Computed values

| formula | space group | system | method | remark | ω_max(Γ) [cm^-1] |
|---|---|---|---|---|---|
| GeNbTa | Fmmm, orthorhombic | +2% uniaxial strain along [001], other dimensions held | SevenNet-0 (machine-learned potential) | without LO-TO splitting | 236 |
| lanthanum copper oxytelluride | P4/nmm, tetragonal | on the lattice of AcCuOTe | r²SCAN+D3(BJ)-ATM | without LO-TO splitting | 389 |
| Ru2YZn3 | Cmmm, orthorhombic | on the lattice of YZn3Co2 | GGA-PBEsol | without LO-TO splitting | 338 |
| CCrN2W2 | C2, monoclinic | at 5 GPa | GGA-PBEsol | without LO-TO splitting | 743 |